At the r²SCAN+rVV10 level, a film of trigonal GeO2 (10-10) on Mg2PN3 (100) shows a work of separation of 2.61 J/m2, a d_min (film–substrate) of 1.88 Å and an interface dipole barrier of 4.19 eV. According to r²SCAN+rVV10, Ni(111) on CaSnO3(001) (orthorhombic perovskite structure) (remark: this method failed a lab check: a work of adhesion's change between two substrates) has a work of separation of 2.16 J/m2, a W_ad (capped at 2γ_metal) of 2.16 J/m2 and a wetting angle θ of 97 °. At the r²SCAN with HSE06 band edges level, TaPd3 on an InAs (001) substrate (remark: this method failed its lab check) shows an n-type Schottky barrier of -0.29 eV and a p-type Schottky barrier of 0.54 eV. According to r²SCAN+rVV10, a film of Ir4Si5 (001) on BaS3 (100) has a d_min (film–substrate) of 2.25 Å and an interface dipole barrier of 0.63 eV. According to HSE06, C-for-Si substitution at the TiSi2(010)/Si(001) interface, TiSi2 in the C54 phase (1.35×10¹⁴ per cm²) (remark: another sort of site lies lower; the contact is strongly strained; an idealized interface; the same calculation in r2SCAN failed its lab check) has a dopant segregation energy (interface minus Si bulk) of -1.09 eV, a dopant segregation energy, C54 TiSi2 bulk to interface of -3.25 eV and a dopant redistribution energy from Si bulk into C54-TiSi2 bulk of 2.16 eV. According to r²SCAN+rVV10, Fe(110) on Al2O3(0001) (corundum structure) has an interfacial distance of 1.95 Å. At the r²SCAN+rVV10 with HSE06 band edges level, Y2C (0001) on MoO3 (100) (remark: this method failed a lab check: a barrier's change between two metals on one substrate) shows an n-type Schottky barrier of 0.19 eV and a p-type Schottky barrier of 3.01 eV. According to r²SCAN+rVV10, a film of LaSb (100) on hexagonal CdS (10-10) has a d_min (film–substrate) of 2.88 Å and an interface dipole barrier of -0.97 eV. At the r²SCAN+rVV10 level, F-43m GaP(100) on Cmc21 SrBi2Ta2O9(100) shows a d_min (film–substrate) of 1.93 Å and an interface dipole barrier of 0.27 eV. According to r²SCAN+rVV10 with HSE06 band edges, MgGeAs2 (110)/LaSeF (10-12) has a hole barrier from MgGeAs2 into LaSeF of 1.42 eV and an electron barrier from LaSeF into MgGeAs2 of 0.49 eV. According to r²SCAN+rVV10, Fm-3m ThSe(100) on Ima2 Ba2In2O5(100) has a d_min (film–substrate) of 1.98 Å. At the r²SCAN+rVV10 level, CdSiAs2 (110)/AlAs (110) (remark: not checked against measurements) shows a hole barrier from CdSiAs2 into AlAs of 0.33 eV and an electron barrier from AlAs into CdSiAs2 of -0.23 eV. According to r²SCAN+rVV10, a film of BeTe (110) on InP (110) has a work of separation of 1.45 J/m2, a d_min (film–substrate) of 2.13 Å and an interface dipole barrier of 0.05 eV. At the r²SCAN+rVV10 level, a film of MgF2 (100) on Mo2N (001) (remark: an idealized interface; this method failed its lab check) shows a relaxed-ion inverse interface capacitance of -2.4 m²/F and an additional equivalent oxide thickness (EOT) including ionic relaxation of -0.8 Å. At the r²SCAN+rVV10 with HSE06 band edges level, Os (0001)/LaScO3 (001) (orthorhombic perovskite structure) shows an n-type Schottky barrier of 2.37 eV. At the r2SCAN level, crystalline Re3Mg on amorphous HfO2 with 2 O/nm² between them (remark: a learned potential made the glass; this method failed its lab check) shows an effective work function of 4.137 eV. At the r²SCAN+rVV10 with HSE06 band edges level, CoGa3 (001) on PbZrO3 (001) (remark: this method failed a lab check: a barrier's change between two metals on one substrate) shows an n-type Schottky barrier of 1.05 eV and a p-type Schottky barrier of 2.49 eV. According to r²SCAN+rVV10 with HSE06 band edges, I41/amd HfSiO4(101) on F-43m GaP(110) has a hole barrier from HfSiO4 into GaP of -2.13 eV and an electron barrier from GaP into HfSiO4 of 2.95 eV. According to r²SCAN+rVV10, Fm-3m TaC(100) on P63/mmc Ti2GaN(0001) has a work of separation of 4.18 J/m2, a d_min (film–substrate) of 2.21 Å and a ΔΦ (TaC relative to Ti2GaN) of -1.19 eV. According to r²SCAN+rVV10, P4132 Nb3Al2C(110) on P-4m2 AlInP2(100) [zincblende (110)] has a d_min (film–substrate) of 2.39 Å and an interface dipole barrier of -0.38 eV. According to r²SCAN+rVV10, Fm-3m ZrO2(110) on P21/m HfS3(001) has a work of separation of 0.60 J/m2, a d_min (film–substrate) of 2.92 Å and an interface dipole barrier of 0.62 eV. At the r²SCAN+rVV10 level, a film of PdCoO2 (0001) on Si3Ge (210) [diamond structure (310)] shows a d_min (film–substrate) of 2.20 Å and an interface dipole barrier of -0.18 eV. According to r²SCAN+rVV10, P-3m1 BaMg2As2(10-11) on P42/nmc ZrO2(100) has a work of separation of 1.14 J/m2, a d_min (film–substrate) of 1.95 Å and an interface dipole barrier of 0.07 eV. According to r²SCAN+rVV10, a film of Ta3AlC2 (0001) on cubic ZrO2 (111) has a d_min (film–substrate) of 2.10 Å and an interface dipole barrier of 1.31 eV.